First-principles data

## CuMnO2 [P-1]
LAK results
magnetic moment: 0.00 μB per atom

## MnOSZn [P3m1], under uniaxial strain of -1.5% in the [0001] direction
TASK results
magnetic moment: 1.25 μB per atom

## Se$_{5}$TaV [I4mm]
TPSS results
magnetic moment: 0.14 μB per atom

## Co5Ge2Si3 [P4/mmm]
PBE results
magnetic moment: 0.31 μB per atom

## CoGeMnO$_{4}$ [C2/m]
PBE+U results
magnetic moment: 0.00 μB per atom

## IMn$_{2}$P [P$\bar{6}$m2]
vdW-DF-cx results
remark: not the ground state
magnetic moment: 1.52 μB per atom

## Co$_{7}$Sn$_{4}$ [P$\bar{6}$m2]
PBE results
magnetic moment: 0.47 μB per atom

## Ni$_{4}$Pd$_{3}$ [R$\bar{3}$m], ferromagnetic
PBE results
magnetic moment: 0.49 μB per atom